| compound | symmetry | theory | work function φ [eV] |
|---|---|---|---|
| LaAu2Al3(20-21) | P6/mmm | DFT-r2SCAN | 3.90 |